amorphous InGaZnO4 quenched at 3 K/ps, O atom (neighbours Ga at 1.82 Å (which has 4 O), Ga at 1.87 Å (3 O), In at 2.08 Å (5 O); 2.58 Å from the defect) at an O vacancy holding one H (charge -1; as H on metal; the missing O was bonded to 1 In and 2 Ga; nearest metals Ga at 1.6 Å, In at 1.6 Å, Ga at 2.2 Å, In at 3.1 Å and Ga at 3.6 Å) by LAK on r2SCAN geometries (remark: such values missed their lab check; a learned potential made the glass; metals trap two of the electrons, and in HSE06 such forms are almost never as stable as charge +1) -> electric quadrupole coupling constant C_Q of the O-17 nucleus 4.87 MHz, asymmetry parameter η of the electric field gradient tensor 0.49
Mo(PF2)2(PF3)* → Mo(PF2)(PF3)* + PF2* on Mo(110) by RPBE//rev-vdW-DF2 (remark: this method puts whole depositions too far uphill; a ligand is bound by another atom than usual) -> ΔEr (each adsorbed species calculated separately) -0.21 eV